1. cubic yttrium oxide in Ia-3, F(O)–F(O) complex, charge -1, spin 1/2, about C1 symmetry, nucleus: Y with 6 O at 2.25 to 2.37 Å, 3.65 Å from the atom with the most spin: r²SCAN on HSE06 geometries (remark: hardly checked against measurements for such a metal; the orbital term is left out, and may be large; the isotropic part lacks core polarization) ⁸⁹Y isotropic hyperfine coupling constant -15.4 MHz, ⁸⁹Y dipolar hyperfine coupling constant T (A∥ = A_iso + 2T) -3.21 MHz